Computed values

ωB97X-D3(BJ) gives an intermediate of the gas-phase ligand exchange NbF5 + Al(CH3)2Cl → NbClF4 + Al(CH3)2F (singlet, with both the old and the new bonds) a Nb-F internuclear distance for the bond broken in going from reactants to products of 2.07 angstrom, a bond order (Mayer) of the Nb–F bond broken on going from reactants to products of 0.41, an Al-Cl internuclear distance for the bond broken in going from reactants to products of 2.33 angstrom, a bond order (Mayer) of the Al–Cl bond broken on going from reactants to products of 0.53, a Nb–Cl distance (bond formed in the reaction) of 2.52 angstrom and a MBO of the Nb–Cl bond that forms in the reaction of 0.65.

ωB97X-D3(BJ) predicts that the gas-phase ligand exchange NbF5 + SiH2Cl2 → NbClF4 + SiH2ClF has a bond length r(Nb–F) (reactant 1, reacting bond) of 1.87 angstrom, a Nb-F Mayer BO (reacting bond, reactant 1) of 0.93, a Hirshfeld partial charge on the Nb atom of the first reactant of 1.16 e, a R_Si–Cl (reacting bond in reactant 2) of 2.04 angstrom, a Mayer bond order of the reacting Si-Cl bond in the second reactant of 1.18 and a Hirshfeld charge of the silicon atom in the second reactant of 0.35 e.

ωB97X-D3(BJ) gives NbF₅ + SiH(CH₃)₃ → NbHF₄ + SiF(CH₃)₃ (gas-phase ligand exchange) a bond length r(Nb–F) (reactant 1, reacting bond) of 1.87 angstrom, a Nb-F Mayer BO (reacting bond, reactant 1) of 0.93, a Hirshfeld partial charge on the Nb atom of the first reactant of 1.16 e, a R_Si–H (reacting bond in reactant 2) of 1.49 angstrom, a Mayer bond order of the reacting Si-H bond in the second reactant of 0.94 and a Hirshfeld charge of the silicon atom in the second reactant of 0.36 e.

PBE0-D3(BJ) gives gaseous NbF a Nb-F bond length (central atom to ligand) of 1.873 angstrom, a central Nb atomic charge from intrinsic atomic orbitals of 0.50 e and a q(Nb) of the central atom from Bader analysis of 0.70 e.

ωB97X-D3(BJ) gives the reactant adduct of the vapor-phase abstraction step NbF₅ + SiH₃ → NbF₄ + SiH₃F (doublet) a Nb-F internuclear distance for the bond broken in going from reactants to products of 1.87 angstrom, a bond order (Mayer) of the Nb–F bond broken on going from reactants to products of 0.93, a Si–F distance (bond formed in the reaction) of 3.12 angstrom and a MBO of the Si–F bond that forms in the reaction of 0.00.

ωB97X-D3(BJ) gives the gas-phase ligand exchange NbF5 + BH3 → NbHF4 + BH2F a bond length r(Nb–F) (reactant 1, reacting bond) of 1.87 angstrom, a Nb-F Mayer BO (reacting bond, reactant 1) of 0.93, a Hirshfeld partial charge on the Nb atom of the first reactant of 1.16 e, a R_B–H (reacting bond in reactant 2) of 1.20 angstrom, a Mayer bond order of the reacting B-H bond in the second reactant of 0.98 and a Hirshfeld charge of the boron atom in the second reactant of 0.18 e.

ωB97X-D3(BJ) predicts that gaseous NbFCl⁺ (triplet, cation of: chlorofluoroniobium) has a R_Nb–F of 1.807 angstrom, a R_Nb–Cl of 2.217 angstrom and an angle subtended at Nb by Cl and F of 136 deg.

ωB97X-D3(BJ) gives the pre-reaction complex of the gas-phase ligand exchange NbF₅ + SiH₂Cl₂ → NbHF₄ + SiHCl₂F (singlet) a Nb-F internuclear distance for the bond broken in going from reactants to products of 1.89 angstrom, a bond order (Mayer) of the Nb–F bond broken on going from reactants to products of 0.84, a Si-H internuclear distance for the bond broken in going from reactants to products of 1.47 angstrom, a bond order (Mayer) of the Si–H bond broken on going from reactants to products of 0.95, a Nb–H distance (bond formed in the reaction) of 3.90 angstrom and a MBO of the Nb–H bond that forms in the reaction of 0.00.